Simulation summary

Q: What does DFT-r2SCAN give for La₃SrZn₂ [P4/mmm]?
A: The bulk modulus B is 30 GPa.

Q: What does DFT-r2SCAN give for O₄RbTlU [I4mm]?
A: The energy offset between the first and second valence bands is 0.42 eV.